{"compound": "AgBS2", "system": "(001) film, about 9 Å thick (on the ordered crystal's own axes), with Te for the outermost S", "method": "r2SCAN", "electron affinity χ [eV]": 4.08}
{"compound": "In2GaAlTe4", "space_group": "I-42m, no. 121", "system": "(100) surface, 12.4 Å thick film", "method": "PBEsol", "electron affinity χ [eV]": 4.77}
{"compound": "Ca2VO4", "system": "film, in (010) orientation,, thickness ≈ 14 Å, indices referred to the ordered cell, Sr substituted for the outermost Ca", "method": "HSE06", "electron affinity χ [eV]": 0.87}
{"compound": "ScBr3", "system": "2D sheet", "method": "MS-PBEl", "electron affinity χ [eV]": 3.78}
{"compound": "LiMgCl2Br", "space_group": "P21/m, no. 11", "system": "(010) surface, 5.6 Å thick film", "method": "WC", "electron affinity χ [eV]": 2.13}
{"compound": "RbNaHg2Br6", "space_group": "R-3", "system": "(11-20) surface, 3.6 Å film", "method": "HSE06", "remark": "doubtful: the cells may differ in a second way, such as a distortion that only some of them made, so their differences needn't come from the stated change", "electron affinity χ [eV]": 3.05}
{"compound": "Rb2N3I", "space_group": "P4/mbm", "system": "(100) surface, 6.2 Å film", "method": "MS1", "electron affinity χ [eV]": 1.04}
{"compound": "HfSeTe", "space_group": "P21/m, no. 11", "system": "2D sheet, 2L", "method": "HSEsol", "remark": "doubtful: this k-mesh is coarse for a metal", "electron affinity χ [eV]": 4.88}
{"compound": "MgZrSb2", "space_group": "P-3m1, no. 164", "system": "(10-10) surface, 7.1 Å thick film", "method": "r2SCAN", "electron affinity χ [eV]": 4.69}
{"compound": "Mg2CdS3", "space_group": "Fdd2, no. 43", "system": "(010) surface, 18.1 Å thick film", "method": "r2SCAN+SOC", "electron affinity χ [eV]": 3.50}
{"compound": "BaGeOsO6", "space_group": "P312", "system": "(11-20) surface, 5.2 Å film", "method": "r2SCAN+rVV10", "electron affinity χ [eV]": 3.67}
{"compound": "CaI2", "space_group": "R-3m", "system": "sheet, 4 layers", "method": "r2SCAN+rVV10", "electron affinity χ [eV]": 2.82}